DFT results

single N atom inserted into amorphous Ru70Ta30, mean over cells, at the highest saddle of the easiest endless path
functional: r2SCAN meta-GGA
remark: a learned potential made the glass
r_min from N to the host: 1.97 Å
CN of N: 6